Compound	Space group	System	Method	Remark	Result
BaCa2Au2	Cmc21	(110) surface, 8.3 Å film	LDA	-	work function 2.8 eV
SrCu2Se2	P-3m1	-	r²SCAN	-	calculated widest gap near the Fermi level 0.946 eV; calculated gap between filled and empty levels 0.946 eV
Bi3Sb3S2Te7	P1	sheet, 2 layers	optB86b-vdW	-	mean electron mass 0.14 m_e
orthorhombic Ni2Pd4Pt3	Fmm2, no. 42	-	LDA	doubtful: it includes the strain energy of another functional's geometry	energy of mixing from Pd4Ni5 and Pd4Pt5 in the I4/mmm structure -12.55 meV/atom
orthorhombic ordered W3Se0.5S1.5	Amm2, no. 38	-	r²SCAN+rVV10	-	density 12.52 g/cm³; mean distance to the nearest neighbour 2.536 Å; lattice constant a 4.160 Å; lattice constant b 4.159 Å; lattice constant c 19.60 Å; mean distance from S to its 4 nearest neighbours 2.438 Å
trigonal Mg3Pt2Rh	P-3m1, no. 164	(10-10) face, 3.8 Å slab	optB88-vdW	doubtful	density of states within about 0.2 eV of the Fermi level 0.789 states/eV per atom
orthorhombic Ag2S3Si	Cmc21, no. 36	-	GGA-PBEsol	-	transverse speed of sound in a polycrystal 1.957 km/s; elastic Debye temperature 240.0 K
monoclinic As3Be2PSn2	C2, no. 5	-	r²SCAN	-	energy of formation -0.3 eV/atom
GaAl3AsP2Bi	Cm	-	LDA	-	energy of mixing from GaAl3P3Bi and GaAl3As3Bi in the R3m structure 2.394 meV/atom
ZrTi2SiO8	Cmmm	-	r²SCAN0	-	calculated widest gap near the Fermi level 4.500 eV; calculated gap between filled and empty levels 4.500 eV
monoclinic LiO2Pr	P21/c, no. 14	(010) face, 6.0 Å slab	PBEsol+SOC	-	net moment 0.5 μB/atom
trigonal Be2MgP2	P-3m1, no. 164	(10-11) face, 14.0 Å slab	HSEsol	-	calculated smallest direct gap 2.382 eV
tetragonal HfMn3Pt12	P4/mmm, no. 123	neutral platinum vacancy (site 2 of 5), 32-atom cell, chemical potentials of the pure elements	SevenNet-l3i5 (machine-learned potential)	-	defect formation energy 1.6 eV
orthorhombic Co3FeNi12	Amm2, no. 38	-	GGA-PBEsol	-	energy of formation 0.0 eV/atom
tetragonal AlCuPt2	P4/mmm, no. 123	germanium dopant on a platinum site, site fraction 1/16	BEEF-vdW	-	density of states within about 0.4 eV of the Fermi level 0.282 states/eV per atom
tetragonal Mn5Nb4Zr	P4/mmm, no. 123	-	MACE-MPA-0 (machine-learned potential)	-	elastic constant C44 56.10 GPa; Poisson's ratio (Hill average) 0.338; longitudinal speed of sound in a polycrystal 6.031 km/s; transverse speed of sound in a polycrystal 2.984 km/s; elastic Debye temperature 406.2 K
Sc4BiTe3	I4/mmm	Pb substituting for Bi, 1 in 4	HSE06	-	substitution energy 0.3 eV
monoclinic Ba8Pd3Pt2	C2/m, no. 12	neutral palladium-on-platinum antisite defect, 26 atoms/cell	r²SCAN+SOC	-	density of states within about 0.4 eV of the Fermi level 0.525 states/eV per atom
trigonal AsPSb2Zr4	P-3m1, no. 164	(11-20) face, 7.7 Å slab	GGA-PBEsol	-	density of states within about 0.2 eV of the Fermi level 0.619 states/eV per atom
tetragonal Br2ORb4	I4/mmm, no. 139	(001) face, 8.5 Å slab	HSE06	-	calculated smallest direct gap 1.996 eV
orthorhombic Cr3MnRuV3	Pmmm, no. 47	-	r²SCAN	doubtful: a missing or small moment may come from starting with too little spin, or none	density of states within about 0.4 eV of the Fermi level 0.667 states/eV per atom; shear modulus (Hill average) 124.8 GPa; Young's modulus (Hill average) 322.9 GPa
monoclinic BiInS2	C2/m, no. 12	-	SevenNet-l3i5 (machine-learned potential)	-	shear modulus (Hill average) 12.45 GPa; Young's modulus (Hill average) 34.52 GPa; Poisson's ratio (Hill average) 0.386; longitudinal speed of sound in a polycrystal 3.327 km/s; transverse speed of sound in a polycrystal 1.433 km/s; elastic Debye temperature 161.6 K
tetragonal CaMg8Rh4	I4/mmm, no. 139	-	GGA-PBEsol	-	shear modulus (Hill average) 34.68 GPa; Young's modulus (Hill average) 90.57 GPa; elastic constant C11 150.0 GPa; elastic constant C12 36.55 GPa; elastic constant C13 42.57 GPa; elastic constant C33 156.7 GPa
cubic CuIr7	Fm-3m, no. 225	lithium dopant on a copper site, site fraction 1/4	r²SCAN	-	density of states within about 0.4 eV of the Fermi level 1.029 states/eV per atom
CuGeO3	-	atomically thin sheet	r²SCAN+rVV10	-	largest spin moment on one atom 0.690 μB
monoclinic Bi4Cl4SSe3	Pm, no. 6	-	r²SCAN+D3(BJ)	-	mean electron mass 0.39 m_e
MoCoNi2Si5	I-4m2	neutral Mo-on-Co antisite, 45-atom cell	HSE03	-	density of states within about 0.4 eV of the Fermi level 0.293 states/eV per atom
hexagonal GeLaNi	P63/mmc, no. 194	(11-20) face, 4.1 Å slab	LDA	doubtful: it includes the strain energy of another functional's geometry	surface energy 1.5 J/m2
MoRuGe	P-6m2	-	MACE-MPA-0 (machine-learned potential)	-	energy of formation -0.2 eV/atom
hexagonal PoSc	P63/mmc, no. 194	(11-20) face, 8.0 Å slab	BEEF-vdW	doubtful: it includes the strain energy of another functional's geometry	surface energy 0.4 J/m2
rhombohedral ordered Ta0.5Nb0.5C	R3m, no. 160	-	AM05	-	density of states within about 0.4 eV of the Fermi level 0.347 states/eV per atom
Pd3Ag4	Immm	(010) surface, 7.9 Å film	r²SCAN	-	work function 4.6 eV